Simulation summary

Task: estimate the r2SCAN+rVV10 result for PdPtTe3 (R-3m).
Answer: volume 23.8 Å³ per atom